When Mo2CrMn3 (space group R-3m, rhombohedral) ((0001) in-plane biaxial strain of -0.5%) is calculated with PBEsol, the min. optical phonon freq. at Γ (imag. as negative) is 141.7 1/cm.
We ran r2SCAN on RbHgScF6 (space group P312, trigonal) (uniaxial [11-20] strain of +2.4%, laterally clamped) and found that its min. optical phonon freq. at Γ (imag. as negative) is 50.71 1/cm, its direction-averaged optical dielectric constant is 2.127 and its mean long-wavelength refractive index is 1.458.
When Al3BN2P2 (space group P-4m2, tetragonal) is calculated with PET-OMAD-S (machine-learned potential), the min. optical phonon freq. at Γ (imag. as negative) is 156.2 1/cm, the average lattice thermal conductivity at 300 K is 99.56 W m⁻¹ K⁻¹, the lattice contribution to the thermal conductivity normal to the c axis at 300 K is 112.2 W m⁻¹ K⁻¹, the phonon thermal conductivity along the c-axis at 300 K is 74.19 W m⁻¹ K⁻¹ and the average lattice thermal conductivity of the isotopically pure crystal at 300 K is 100.4 W m⁻¹ K⁻¹.
When Cd2GeS4 (space group I-4, tetragonal) (in the Cd2GeSe4 lattice) is calculated with HSE06, the min. optical phonon freq. at Γ (imag. as negative) is 64.44 1/cm.
We ran PET-OMat-S (machine-learned potential) on W6RuCo (space group Pm-3, cubic) and found that its min. optical phonon freq. at Γ (imag. as negative) is 85.05 1/cm.
We ran PBEsol on AlBiO3 (space group C2/m, monoclinic) ((001) in-plane biaxial strain of -1%) and found that its min. optical phonon freq. at Γ (imag. as negative) is 71.98 1/cm.
We ran r2SCAN on Rb2TeS2 (space group Cmc21) and found that its min. optical phonon freq. at Γ (imag. as negative) is 45.40 1/cm.
We ran PBEsol on CdAlPSe (space group R3m) (on the lattice of CdAlAsSe) and found that its min. optical phonon freq. at Γ (imag. as negative) is 66.57 1/cm.
We ran r2SCAN on Ag2PbSnCl6 (space group R3) and found that its min. optical phonon freq. at Γ (imag. as negative) is 35.94 1/cm, its direction-averaged optical dielectric constant is 4.026, its mean long-wavelength refractive index is 2.006 and its refractive index difference ne − no is -0.056.
When β-MoB ((001) in-plane biaxial strain of +1.6%) is calculated with PBEsol, the min. optical phonon freq. at Γ (imag. as negative) is 182.3 1/cm.
When CdInBiTe (space group R3m, rhombohedral) is calculated with PET-OMAD-S (machine-learned potential), the min. optical phonon freq. at Γ (imag. as negative) is 25.47 1/cm, the average lattice thermal conductivity at 300 K is 3.258 W m⁻¹ K⁻¹, the lattice contribution to the thermal conductivity normal to the c axis at 300 K is 3.262 W m⁻¹ K⁻¹, the phonon thermal conductivity along the c-axis at 300 K is 3.250 W m⁻¹ K⁻¹ and the average lattice thermal conductivity of the isotopically pure crystal at 300 K is 3.277 W m⁻¹ K⁻¹.
When TiPdZnIn (space group F-43m, cubic) is calculated with PET-OMat-S (machine-learned potential), the min. optical phonon freq. at Γ (imag. as negative) is 110.2 1/cm.
When Sn5Si2C (space group Cmm2) is calculated with r2SCAN, the min. optical phonon freq. at Γ (imag. as negative) is -67.76 1/cm.
When TeF6 (space group Im-3m, cubic) (at 8 GPa) is calculated with LDA, the min. optical phonon freq. at Γ (imag. as negative) is -132.4 1/cm.
We ran r2SCAN on PbTe3 (space group P4/mmm, tetragonal) (in the SnTe3 lattice) and found that its min. optical phonon freq. at Γ (imag. as negative) is 34.56 1/cm.
When NaLiSe (space group P4/nmm, tetragonal) is calculated with LDA, the min. optical phonon freq. at Γ (imag. as negative) is 101.9 1/cm.